When rubidium telluride (space group Fm-3m) (on the lattice of K2Te) is calculated with PET-OMat-S (machine-learned potential), the bulk modulus is 20 GPa.
When L12 TaIr3 (space group Pm-3m) is calculated with optB88-vdW, the bulk modulus is 324 GPa.
We ran PET-OMat-S (machine-learned potential) on Cs2BaHfS4 (space group P-3m1) and found that its bulk modulus is 24 GPa.
We ran PET-OMat-S (machine-learned potential) on TaNiSi2 (space group Pmn21) and found that its bulk modulus is 179 GPa.